- monoclinic ordered Mg$_{0.75}$Zn$_{0.25}$O in Cm, monoclinic: PBE energy of mixing from ZnO and MgO in the P63mc structure -4.769 meV/atom